We ran r2SCAN+rVV10 on Au3Sb (I4/mmm) and found that its mean density of states in a window of roughly ±0.2 eV centred on EF is 0.366 states/eV per atom and its Fermi-surface average of vF is 8.401 10⁵ m/s.
When Cs3PO2S2 (Imm2) is calculated with DFT (PBEsol), the crystal density is 3.706 g cm⁻³, the nearest-neighbor distance averaged over all atoms is 2.275 Å, the unit-cell parameter a is 6.688 Å, the unit-cell parameter b is 10.19 Å, the unit-cell parameter c is 6.915 Å and the average distance from the P site to its 2 nearest neighbors is 1.538 Å.